Calculated properties

1. zinc-blende AlP(110) surface (space group F-43m, no. 216), 7.7 Å slab: DFT (PBEsol) mean nearest-neighbour distance 2.335 Å, geometric slab thickness excluding atomic radii 6.204 Å, minimum distance between any two atoms 2.326 Å
2. CaAg4Bi2 (space group R-3m), (10-10) surface, 5.6 Å film: DFT (PBE) mean nearest-neighbour distance 2.940 Å, geometric slab thickness excluding atomic radii 5.731 Å, minimum distance between any two atoms 2.802 Å